First-principles data

Task: estimate the r2SCAN (Freysoldt) result for threefold-coordinated oxygen vacancy adjacent to La and Mg in polar HfO2 at Δμ(O) = −2 eV.
Answer: trap depth of the first electron 1.06 eV, E_opt of the first trapped electron 1.99 eV, U_eff 0.891 eV and binding energy 3.10 eV